Computed values

According to rev-vdW-DF2, rhombohedral ordered KGaS1.5Se0.5 [R3m] has a mean atomic volume of 30 Å^3/atom.

At the AM05 level, tetragonal InRh2Fe [P4/mmm] (parallel spins) shows a calculated electronic band gap of 0.0 eV.